Simulation summary

Compound  System  Method  Remark  Result
hydroxylated α-cristobalite SiO2(101) with 4.9 single silanols per nm²  reaction O-Hf(NEtMe)3* + H → O-Hf(NEtMe)2(NMeCHMe)* + H2 (hydrogen abstraction by a radical; following O-H* + Hf(NEtMe)4 → O-Hf(NEtMe)3* + HNEtMe; the grafted Hf is bonded to one O and one OH of the surface), in-plane supercell area 1.63 nm²  r2SCAN+rVV10  -  zero-point vibrational energy (ZPVE) correction to the adsorption energy of the reactant before it reacts 0.01 eV; zero-point vibrational contribution to the energy of reaction, from isolated reactants to isolated products -0.10 eV
otherwise H-covered Si(001)-2×1 with rebonded SB steps  reaction Ge2H6(g) → Ge2H5* + H* (dissociative adsorption) at two neighbouring rebonded atoms at a step's foot (bare Si and bare Si), 4.73 nm² cell  r2SCAN+rVV10  -  zero-point vibrational energy (ZPVE) correction to the adsorption energy of the reactant before it reacts -0.01 eV; ΔE_ZPE of the product state, referenced to the separated reactants 0.04 eV
bare monoclinic HfO2(-111)  reaction SiMe2(NMe2)2 → SiMe2(NMe2)* + NMe2* (dissociative adsorption), in-plane supercell area 1.31 nm²  r2SCAN+rVV10  -  zero-point vibrational energy (ZPVE) correction to the adsorption energy of the reactant before it reacts -0.01 eV; ΔE_ZPE of the product state, referenced to the separated reactants -0.01 eV
unpassivated clean AlN(11-20) surface  reaction Mg(C5H5)2(g) → MgC5H5* + C5H5* (dissociative adsorption; MgC5H5 goes to the N atom and C5H5 to the Al atom) at two top atoms that surface each other across a trough (bare Al and bare N), in-plane supercell area 1.07 nm²  r2SCAN+rVV10  crowded by its periodic images  zero-point vibrational energy (ZPVE) correction to the adsorption energy of the reactant before it reacts 0.01 eV
α-AlF3(01-12) at its sixfold site  ligand transfer F* + CCl4 → Cl* + CFCl3, which hands Cl to a top Al atom (originally bonded to 6 F), 1.92 nm² cell  r2SCAN+rVV10  -  ΔZPE_ads (before reaction) 0.03 eV; difference in zero-point vibrational energy between the separated products and the separated reactants 0.02 eV
Si0.5Ge0.5(100)-(2×1), with one F on each dimer atom  etch step (*Ge)2(*SiF)GeF + F2(g) → (*Ge)(*SiF)GeF2 + *GeF (F2 breaking the Ge-Ge back bond), 1.22 nm² cell  r2SCAN+rVV10  one random arrangement of the alloy  ΔZPE_ads (before reaction) 0.03 eV; zero-point contribution to the reaction energy, referenced to the separated reactants and taken to the product 0.05 eV
4H-SiC(0001) with one OH bonded to every surface silicon atom  etch step (*C)3Si(OH) + HBr(g) → (*C)3SiBr + H2O(g) (HBr replacing OH), A_cell = 0.98 nm²  r2SCAN+rVV10  on the hexagonally stacked one of this polytype's two terraces  zero-point vibrational energy (ZPVE) correction to the pre-reaction adsorption energy 0.05 eV; vibrational zero-point energy of the separated products relative to that of the separated reactants 0.03 eV
β-Si3N4(0001) surface without terminating groups  etch step HCl(g) → Cl (on 1 Si) + H (on 1 N) (HCl splitting its H-Cl bond, starting over Si and N), A_cell = 1.50 nm²  r2SCAN+rVV10  the surface is metastable, as it has a lower form  zero-point vibrational energy (ZPVE) correction to the pre-reaction adsorption energy 0.08 eV; vibrational zero-point correction to the product energy with respect to the infinitely separated reactants 0.17 eV